DFT results

## initially bare tetragonal SrTiO3(001), TiO2-ended, after replacing 7.4 O per nm² by S, 1.21 nm² supercell
HSE06//r2SCAN+rVV10 results
remark: a rebuilt layer, which a real surface needn't reach
shift of the vacuum level from the unmodified surface, relative to the potential deep in the slab: 1.30 eV

## zinc-blende BP, Pt in an interstitial position
DD-RSH-CAM results
remark: a lower state may be missing; a further charge may be stable; this method missed its lab check
minimum stable charge state: 0.00 e

## Ru(0001) surface with a 1/4 ML p(2×2) oxygen adlayer in hcp hollow sites, surface O atom (bonded to 2 Ru, and to C of the adsorbate; 0.4 Å above the adsorbate-free surface's top heavy atom) beside intact adsorbed CpH, adsorption density 0.99 nm⁻²
r2SCAN ΔSCF on r2SCAN+rVV10 geometries results
remark: its lab check passed, but had no case like this; a bond of the surface opens
O 1s BE (vs. E_F, one-point calibration to experiment): 530.63 eV

## fluorine substituting for oxygen in amorphous indium zinc oxide with In:Zn = 1:2, E_F at the CBM, chemical potentials referenced to ½F2 and ½O2
HSE06 results
remark: a learned potential made the glass; not checked against measurements; some sites trap no further electrons
formation energy spread (1σ) over sites at charge +1: 0.33 eV

## θ-TaN(0001), with a full layer of NH in the places of the next N, band of the bend of NH bonded to three Ta (mixed with the symmetric Ta-N stretch of NH bonded to three Ta; the 2nd highest in wavenumber of 3 such; 10 modes per cell), 0.9 nm² surface cell
PBEsol results
remark: such values missed their lab check in r2SCAN+rVV10; an idealized termination
intensity-weighted mean harmonic frequency: 708 cm⁻¹

## the reaction C2H4* + O* → CH2CH* + OH* on Rh(100)
rev-vdW-DF2 results
remark: not checked against measurements
reaction energy relative to isolated adsorbed species, without coadsorbate interactions: -0.23 eV

## sapphire (Al2O3), substitutional Mg on the Al site next to substitutional Mg on the Al site, charge -1, spin 1/2, about C1 symmetry, nucleus: Mg with 6 O at 1.91 to 2.29 Å, part of the defect, 2.29 Å from the atom with the most spin
r2SCAN on HSE06 geometries results
remark: the isotropic part lacks core polarization
isotropic hyperfine constant a(²⁵Mg): 1.98 MHz
anisotropic ²⁵Mg hyperfine coupling constant b (A∥ = a + 2b): -0.36 MHz

## periclase (MgO), substitutional Hg on the Mg site, net magnetization 0 μB (q = 0), 1 μB (q = -1)
DD-r2SCAN + one-dimensional multiphonon theory with HSE06 coupling results
remark: from an extrapolated curve; near or past the s-wave limit, so it only shows fast capture; such values missed their lab check badly, and real capture can be far faster
direct MPE electron capture cross section at 300 K (initial charge 0): 1.3e-13 cm²